According to r2SCAN+rVV10, Pd3PtNi6 (Pm) (Pm order with 54% unlike pairs) has a total magnetic moment per atom of 0.62 Bohr magnetons per atom.
At the DFT (PBEsol) level, Ta2FeSi2 (P4/mbm) (at 4 GPa) shows a volume of 13.8 A^3/atom.